Computed values

CSi4 (I-4m2)
functional: PBEsol
computed electronic band gap: 0.00 eV
observed: Si0.8C0.2 (alloy, amorphous): band gap = 2.0 eV (film, plasma-deposited from SiH4 and C2H4)

K2MgCl2I2 (I4/mmm), at 1 GPa
functional: GW (G0W0@PBEsol)
onset energy of strong light absorption (abs. coeff. 10/μm): 7.234 eV
589 nm reflectivity: 7.187 %
refractive index at a wavelength of 589 nm: 1.733
extinction coefficient at 589 nm: 0.000
refractive index at a wavelength of 193 nm: 2.111
extinction coefficient at 193 nm: 0.067

HfTaNb (P3m1)
functional: MS1
DOS within ~0.2 eV of E_F: 1.229 states/eV per atom
Fermi velocity averaged over the Fermi surface: 3.187 10⁵ m/s

Tl2NaLaF6 (I4/m)
functional: PET-MAD-S 1.6 (machine-learned potential)
lowest optical phonon frequency at Γ (imaginary shown as negative): -49.66 cm^-1

CaGeBr6 (Fm-3m)
functional: PET-MAD-S 1.6 (machine-learned potential)
bulk modulus B: 24 GPa

BaPt3Cu2 (P6/mmm), +1.2% strain applied along the [0001] axis
functional: r²SCAN
DOS within ~0.2 eV of E_F: 0.409 states/eV per atom
strain energy E_s: 1.149 meV per atom
uniaxial stress (+ tensile, − compressive): 2.103 GPa

La4Ge2SSe (Cmmm), external pressure of 2 GPa
functional: HSE06
computed electronic band gap: 0.00 eV

Ba2Pt4GeSb3 (P-4m2), (110) in-plane biaxial strain of +2.4%
functional: r²SCAN
V/N: 23.9 Å^3/atom

BaIrGa2 (R-3m)
functional: r²SCAN
crystal density: 8.208 g cm⁻³
mean nearest-neighbour distance: 2.773 angstrom
lattice constant a: 4.303 angstrom
c-axis lattice parameter: 17.75 angstrom
shortest interatomic distance involving Ir: 2.550 angstrom

La2PdSb2 (P63/mmc), at 1.5 GPa
functional: vdW-DF-cx
DOS within ~0.2 eV of E_F: 0.195 states/eV per atom

V4AgAuS8 (Cm), external pressure of 4.5 GPa
functional: HLE17
DOS within ~0.4 eV of E_F: 0.627 states/eV per atom

In4Al3Sb4As3 (Imm2)
functional: r²SCAN
directionally averaged hole effective mass (harmonic mean): 0.121 m_0